First-principles data

Q: What does PBEsol ΔSCF on r²SCAN+rVV10 geometries give for a surface Zr atom (bonded to 6 O, and to O of the adsorbate; 1.5 Å below the adsorbate-free surface's top heavy atom) beside intact adsorbed acetic acid on hydroxyl-covered monoclinic ZrO₂(1̄11) with a bridging OH density of 4.5 × 10¹⁴ cm⁻² (adsorbed at an areal density of 0.75/nm²) (remark: its lab check passed, but had no case like this; at best metastable, as a reacted form is lower; a bond of the surface opens; less sure for a transition metal in a compound)?
A: The core-level Zr 3d5/2 binding-energy shift (relative to the substrate's own line) is 0.11 eV.